Computed values

We ran DFT-LDA on K8Na3LiP4 (Imm2) (remark: doubtful: it includes the strain energy of another functional's geometry) and found that its energy of formation is -0.40 eV per atom.

When Hf2VC3 (P-3m1) is calculated with HSEsol, the density of states within about 0.4 eV of the Fermi level is 0.245 states/eV per atom.

We ran MS-PBEl on a neutral C vacancy (site 1 of 2) in Ti6TaSiC4 (P-6m2) (48-atom cell, from the pure elements) (remark: doubtful: it includes the strain energy of another functional's geometry) and found that its defect formation energy is 2.22 eV.

When a neutral Y-site vacancy (V_Y) in cubic YAu5 (F-43m) (24-atom supercell, Y-rich conditions) is calculated with DFT (PBEsol), the defect formation energy is 3.88 eV.

When the (11-20) surface of Li6NCl3 (P-3m1) (3.6 Å film) is calculated with TASK, the electron affinity is 0.32 eV.

We ran PET-MAD-S 1.6 (machine-learned potential) on the (10-10) facet of trigonal Nb3W2Mo4 (P-3m1) (slab thickness = 15.5 Å) and found that its surface energy is 3.11 J/m².

When the (110) facet of orthorhombic Mg2YAu (Cmcm) (slab thickness = 12.1 Å) is calculated with DFT (PBEsol), the density of states within about 0.2 eV of the Fermi level is 0.679 states/eV per atom.

We ran DFT (PBEsol) on a Zn atom occupying a Cu lattice site (Zn_Cu) (next to 10 Co and 2 Cu) in monoclinic Co3Cu2 (Cm) (1 in every 12 substituted) and found that its substitution energy is -0.33 eV.

We ran TASK on the (100) facet of monoclinic Cu2In2Sb (C2/m) (slab thickness = 8.6 Å) and found that its work function is 3.91 eV.

We ran HISS on the (001) facet of tetragonal Cu8Sn (I4/mmm) (slab thickness = 7.4 Å) (remark: doubtful: it includes the strain energy of another functional's geometry) and found that its surface energy is 1.21 J/m².

We ran r2SCAN+D3(BJ) on a neutral O-site vacancy (V_O) in monoclinic K2MoO2S2 (C2/c) (28-atom cell, chemical potentials of the pure elements) and found that its defect formation energy is 4.68 eV.

When a neutral S-site vacancy (V_S) in hexagonal Zr3N2S (P63/mmc) (48-atom cell, chemical potentials of the pure elements) is calculated with r2SCAN+rVV10, the defect formation energy is 4.37 eV.

When a neutral Hf vacancy (site 2 of 2) in Hf2TaNbO8 (Cmm2) (24-atom cell, from the pure elements) is calculated with r2SCAN meta-GGA (remark: doubtful), the defect formation energy is 2.36 eV.

When cubic ZrIrCo4 (F-43m) is calculated with DFT (PBEsol), the density of states within about 0.4 eV of the Fermi level is 1.281 states/eV per atom, the spin polarisation near the Fermi level is -56.71 % and the largest spin moment on one atom is 1.495 μB.

We ran HSE06 hybrid DFT on Ge substituting for Si (4-fold site) in Sr2MgAu4Si3 (P-4m2) (1 in 12) and found that its substitution energy is -0.21 eV.

When the (010) facet of orthorhombic Pt5NiGe4 (Amm2) (slab thickness = 6.9 Å) is calculated with HISS (remark: doubtful: it includes the strain energy of another functional's geometry), the surface energy is 1.26 J/m².

We ran PET-OMat-S (machine-learned potential) on a neutral Fe-site vacancy (V_Fe) in tetragonal LaMnFeSi2 (I-4m2) (25-atom cell, chemical potentials of the pure elements) and found that its defect formation energy is 1.84 eV.

We ran DFT (PBEsol) on Fe substituting for W in hexagonal WSi2 (P6222) (1 in 9) and found that its substitution energy is 0.88 eV.

When the (10-10) facet of hexagonal Y6MnSn2 (P-62m) (slab thickness = 7.0 Å) is calculated with HISS, the work function is 3.07 eV.

We ran PET-OMat-S (machine-learned potential) on AlIn7Se8 (Cm) (remark: doubtful: it includes the strain energy of another functional's geometry) and found that its energy of formation is -0.54 eV per atom.

When a (001) surface slab of Ir2RhAl8 (~11 Å thick, indexed on the ordered crystal's axes, outermost Al replaced by Pt) is calculated with PBEsol+DMFT, the calculated band gap is 0.00 eV.

When Cs2TaBr6 (Fm-3m) is calculated with r2SCAN meta-GGA, the density of states within about 0.4 eV of the Fermi level is 0.802 states/eV per atom.

When a neutral Sn-site vacancy (V_Sn) in tetragonal CdSn2Te3 (I4/mmm) (30-atom cell, chemical potentials of the pure elements) is calculated with PET-OMat-S (machine-learned potential), the defect formation energy is 0.59 eV.

We ran HISS on a nanosheet of PdCl2 and found that its electron affinity is 4.91 eV.

When a neutral Ni vacancy in TiRh2Ni (P4/mmm) (32-atom cell) is calculated with r2SCAN meta-GGA, the density of states within about 0.4 eV of the Fermi level is 0.909 states/eV per atom.

We ran r2SCAN+rVV10 on a Cu atom occupying an Al lattice site (Cu_Al) in AlSb (1 in every 27 substituted) and found that its substitution energy is 1.80 eV.

We ran r2SCAN meta-GGA on rhombohedral Sc5Ti3N8 (R-3m) and found that its lattice constant a is 6.193 Å and its lattice constant c is 15.23 Å.

When cubic Ca6InO8 (Fm-3m) is calculated with HSE06 hybrid DFT (remark: doubtful: the average over energy may be far from the value at the Fermi level itself, and can even change the other way), the density of states within about 0.4 eV of the Fermi level is 0.346 states/eV per atom.

When rhombohedral B12SbP (R3m) is calculated with DFT (PBEsol), the density is 3.541 g/cm³, the mean distance to the nearest neighbour is 1.791 Å, the lattice constant a is 6.206 Å, the lattice constant c is 11.91 Å, the mean distance from Sb to its 3 nearest neighbours is 2.107 Å and the mean distance from P to its 3 nearest neighbours is 1.970 Å.

When orthorhombic Ta6Ag3Au (Amm2) is calculated with DFT (PBEsol) (remark: doubtful: it relaxed to a cell whose proportions differ from the given one's by over 8%), the volume is 17.2 Å³ per atom.

When the (11-20) facet of rhombohedral BaSrIrGa (R3m) (slab thickness = 6.5 Å) is calculated with r2SCAN meta-GGA, the surface energy is 0.65 J/m².

We ran AM05 on Ba2RuN2 (I4/mmm) and found that its calculated gap between filled and empty levels is 0.000 eV.